r2SCAN gives a hydrogen–magnesium defect pair (H_i–Mg_Si) in low quartz (silica) (charge -1) (remark: such values missed their lab check) an initial-state shift in O 1s core-electron binding energy (ΔCEBE) from its perfect-crystal value, for a single atom 1.2 Å from the defect center of -0.18 eV, an initial-state shift in O 1s core-electron binding energy (ΔCEBE) from its perfect-crystal value, for a single atom 1.6 Å from the defect center of -2.74 eV, an initial-state shift in O 1s core-electron binding energy (ΔCEBE) from its perfect-crystal value, for a single atom 2.5 Å from the defect center of -2.98 eV, an initial-state shift in O 1s core-electron binding energy (ΔCEBE) from its perfect-crystal value, for a single atom 2.6 Å from the defect center of -3.02 eV, an initial-state shift in Si 2p core-electron binding energy (ΔCEBE) from its perfect-crystal value, for a single atom 2.7 Å from the defect center of -0.51 eV and an initial-state shift in Si 2p core-electron binding energy (ΔCEBE) from its perfect-crystal value, for a single atom 2.9 Å from the defect center of -1.67 eV.